Calculated properties

HSE06@PBE run on KCs3BrICl2 [P4/mmm, No. 123] finished: calculated direct gap E_g,dir = 5.128 eV